compound, symmetry, case, method, remark, result
TiVO4, C2/m, "(001) facet, thickness t = 18.5 Å", AM05, -, work function Φ 5.02 eV
CaAuAgIn, F-43m, "(110) surface, 7.3 Å film", optB88-vdW, doubtful, density of states N(E) averaged over approximately E_F ± 0.2 eV 0.354 states/eV per atom